Computed values

At the LAK ΔSCF on r2SCAN geometries level, a Zn atom (with a share of the trapped electrons; neighbours O at 1.98 and 2.19 Å; H at 1.70 Å; nearest metal Ga at 2.51 Å; 1.42 Å from the defect) at an O vacancy with one H 2.1 Å away (charge -1; as H on metal; the missing O was bonded to 1 Ga and 2 Zn; the metals nearest to the vacant site are Zn at 1.4 Å, Ga at 1.6 Å, Zn at 2.8 Å, Zn at 3.4 Å and Zn at 3.6 Å) in amorphous InGaZnO₄ (remark: not checked against measurements; a learned potential made the glass; metals trap two of the electrons, and in HSE06 such forms are almost never as stable as charge +1; without the cell's charged background, about 0.2 eV higher per unit of positive charge) shows a Zn 2p core-level binding energy shift relative to the Zn average in the defect-free film of -0.14 eV.
At the LAK on r2SCAN geometries level, a Zn atom (bonded to 3 O; 3.03 Å from the defect) at an O vacancy holding two H (charge +2; as one H on metal and a hydroxyl; the missing O was bonded to 2 Ga and 1 Zn; nearest metals Ga at 1.8 Å, Ga at 1.9 Å, Zn at 2.6 Å, Zn at 3.2 Å and Ga at 3.4 Å) in amorphous 1:3:6 indium-gallium-zinc oxide (remark: such values missed their lab check; a learned potential made the glass) shows an electric quadrupole interaction constant C_Q(⁶⁷Zn) of 53.9 MHz.
According to r2SCAN + transition-state theory with a kT/h prefactor, oxygen vacancy near the interface of silicon (001) with SiO₂ (0.1 Å into the Si from interface 1, total charge 0, reaction: Si-Si + HF → Si-F + H-Si) (remark: one path at one site in one model; not checked against measurements) has a log10(kf/s⁻¹) with zero-point energy correction at 125 °C of -3.2, a log10(kf/s⁻¹) with zero-point energy correction at 400 °C of 3.6, a log10 of the ZPE-corrected reverse rate constant in s⁻¹ at 125 °C of -11.0 and a log10 of the ZPE-corrected reverse rate constant in s⁻¹ at 400 °C of -1.0.
At the HSE06 + transition-state theory with a kT/h prefactor level, a regular Si-N bond near the interface of nitrided SiO₂ on the polar faces of 4H-SiC (1.6 Å into the amorphous SiO2 from interface 1, the Si face, (0001), of 4H-SiC against nitrided SiO2, total charge 0, reaction: Si-N + H2O → Si-OH + H-N) (remark: one path at one site in one model; may include a change elsewhere in the stack; not checked against measurements) shows a log10(kf/s⁻¹) with zero-point energy correction at 125 °C of -2.1, a log10(kf/s⁻¹) with zero-point energy correction at 400 °C of 4.3, a log10 of the ZPE-corrected reverse rate constant in s⁻¹ at 125 °C of 2.3 and a log10 of the ZPE-corrected reverse rate constant in s⁻¹ at 400 °C of 6.9.
According to DFT (r2SCAN), a Zn atom (bonded to 4 O; 3.73 Å from the defect) at an O vacancy holding one H (charge +1; as H on metal; the missing O was bonded to 1 In and 3 Zn; nearest metals In at 2.0 Å, Zn at 2.1 Å, Zn at 2.3 Å, Zn at 3.1 Å and Zn at 3.2 Å) in amorphous In-Zn oxide (In:Zn = 1:5) (remark: such values missed their lab check; a learned potential made the glass) has an electric quadrupole interaction constant C_Q(⁶⁷Zn) of 18.4 MHz and a quadrupolar asymmetry of 0.75.
According to LAK on r2SCAN geometries, an O atom (bonded to 3 In and 1 Ga; 3.24 Å from the defect) at an O vacancy holding one H (charge +1; as H on metal; the missing O was bonded to 3 In and 1 Zn; nearest metals In at 2.0 Å, Zn at 2.0 Å, In at 2.3 Å, In at 2.4 Å and Ga at 3.2 Å) in amorphous 2:1:1 indium-gallium-zinc oxide (remark: such values missed their lab check; a learned potential made the glass) has a ¹⁷O quadrupole coupling C_Q (eQV_zz/h) of -1.73 MHz.
At the ωB97M-V//r2SCAN+rVV10 level, the ligand transfer O* + CF4 → O-CF3* + F*, which hands F to a top Y atom (originally bonded to 5 O) on clean Y₂O₃(111) surface of the bixbyite phase (cell area 1.94 nm²) (remark: not checked against measurements; the ligand ends on another atom) shows a ΔE from the separated reactants to the product of -3.47 eV.
At the r2SCAN+rVV10 level, an F atom (in C5HF6O2; bonded to C; one of 6 alike) of reacted hexafluoroacetylacetone (enol) (split into C5HF6O2 (on Cu) and H (on O)) on bare Cu₂O(111) surface (adsorbed at an areal density of 0.81/nm²) (remark: another termination may be more stable; the surface is metastable, as it has a lower form; includes a rearrangement of the slab; other products may be lower) shows an interatomic distance between bonded F and C atoms of 1.34 Å and a z − z(top heavy atom of the adsorbate-free surface) of 3.0 Å.
At the r2SCAN+rVV10//rev-vdW-DF2 level, the NbSi₂(101̄2) surface reaction SiCl₄* → SiCl₃* + Cl* (Si-terminated slab, 13.7 at./nm² of preadsorbed Si) (A = 1.53 nm²) (remark: the same calculation in rev-vdW-DF2 missed its lab check on clean surfaces' barriers; the layer has a lower arrangement that the search missed; it binds differently on the clean surface) shows a TS energy shift, covered minus clean surface, gas-referenced of -0.12 eV.
According to hybrid DFT (HSE06), Be on Ga's site next to Mg on Ga's site in wurtzite GaN [P63mc] (net spin 0 μB at charge 0 and 1 μB at charge -1) (remark: one charge is never the lowest (negative U); the spin is unsure) has a total mass-weighted distortion ΔQ (0/-1) of 5.31 amu^½ Å and a maximum ionic displacement between the 0 and -1 charge states of 0.78 Å.
According to DD-PBE0 on r2SCAN+rVV10 geometries, rock-salt MgO with 4 Ga for Mg and 2 Mg vacancies in 16 formula units (lowest arrangement found, stress-free, space group C2/m) (remark: not checked against measurements) has a theoretical band gap Eg of 6.71 eV.
At the hybrid DFT (HSE06) level, the N-C pair (N_Ge–C_Ge) in germanium (at the measured lattice, charge 0, spin 1/2, about C3v symmetry, nucleus: Ge with 4 Ge at 2.45 Å, 7.51 Å from the atom with the most spin, mean of 3 alike) (remark: the isotropic part lacks core polarization) shows a smallest-magnitude principal value of the ⁷³Ge hyperfine tensor of -0.86 MHz, a germanium-73 hyperfine tensor eigenvalue with the middle absolute value of -0.95 MHz and a ⁷³Ge A-tensor eigenvalue of largest magnitude of -2.11 MHz.